Computed values

DFT-r2SCAN gives monoclinic CsRbH4P2 in Pm a lowest optical phonon at the zone centre (negative if imaginary) of 30.97 cm⁻¹, a mean electronic relative permittivity of 2.940 and a long-wavelength refractive index (mean over directions) of 1.714.